| Formula | Symmetry | Case | Theory | Result |
|---|---|---|---|---|
| CaYAsS | R3m, #160 | - | DFT (r2SCAN) | mean Bader effective charge Q_B of Ca 1.47 e; mean Bader effective charge Q_B of Y 1.90 e; mean Bader effective charge Q_B of As -1.86 e; mean Bader effective charge Q_B of S -1.51 e |
| MgSnTe2 | P3m1, #156 | - | hybrid DFT (HSE06) | calculated band gap 1.73 eV |
| CuHg3S4 | Pmn21, #31 | - | DFT (r2SCAN) | Cu 3d PDOS at E_F (states/eV/Cu atom) 0.94; Hg 5d PDOS at E_F (states/eV/Hg atom) 0.069; S 3p PDOS at E_F (states/eV/S atom) 0.55 |
| Na4In3SbSe8 | R-3m, #166 | Mössbauer hyperfine parameters of 121Sb | r2SCAN+rVV10 | δ_IS (Sb, rel. to InSb) -8.62 mm/s; Sb quadrupole coupling constant -0.46 mm/s; electric field gradient V_zz at Sb 1.04 ×10²¹ V/m²; Sb quadrupolar asymmetry parameter η_Q 0.00 |
| LaNiPdSnSb | P4/nmm, #129 | - | DFT (r2SCAN) | σ_abs/V for a small spherical nanoparticle in water at λ = 400–700 nm 18 μm²/μm³; σ_abs/V for a small spherical nanoparticle in water at λ = 700–1350 nm 8.7 μm²/μm³ |
| LaZnAs2 | P4/nmm, #129 | - | DFT (r2SCAN) | ⟨V_Bader⟩(La) 22.4 Å3; ⟨V_Bader⟩(Zn) 14.4 Å3; ⟨V_Bader⟩(As) 26.2 Å3 |
| CsRb2SbSe4 | I-4, #82 | - | r2SCAN+rVV10 | calculated lowest direct energy gap with spin–orbit effects 1.93 eV |
| V4W5Cr | P4/mmm, #123 | - | DFT (r2SCAN) | CIELAB lightness L* 80; colour parameter a* 0.00; CIELAB b* 1; C* (CIELAB color) 1 |